First-principles data

decomposition step of surface-bound cyclic CCCH2CH2CCHCH2CH to cyclic CCCH2CHCCHCH2CH plus adsorbed H on Ir(111)
functional: harmonic transition-state theory on r2SCAN+rVV10//rev-vdW-DF2
remark: the same calculation in rev-vdW-DF2 missed its lab check on barriers
log10(k_1/s⁻¹), forward step, T = 200 °C: 6.8
log10(k_1/s⁻¹), forward step, T = 300 °C: 7.9
log10(k_1/s⁻¹), forward step, T = 400 °C: 8.7
log10 of the site-normalized backward rate constant in s⁻¹ at unit coverages, 300 °C: 7.0

reaction Ru(tmm)(CO)3* → Ru(CO)3* + tmm* on Ru/Si-terminated CsCl-type RuSi(110), tmm: trimethylenemethane
functional: harmonic transition-state theory on optB88-vdW//rev-vdW-DF2
remark: the same calculation in rev-vdW-DF2 missed its lab check on barriers; the saddle is mainly another motion than the bond's breaking
log10(k_1/s⁻¹), forward step, T = 200 °C: -2.8
log10(k_1/s⁻¹), forward step, T = 300 °C: -0.3
log10(k_1/s⁻¹), forward step, T = 400 °C: 1.5
log10 of the site-normalized backward rate constant in s⁻¹ at unit coverages, 300 °C: -16.1
log10 of the reactive uptake coefficient per gas-surface collision at T = 300 °C: -12.3